Calculated properties

crystal & symmetry & method & remark & energy of mixing from PdSe2 and PtSe2 in the Pbca structure [meV/atom] \\
\hline
Pd3PtSe8 & R-3 & LDA+SOC & doubtful: it includes the strain energy of another functional's geometry & -1.702 \\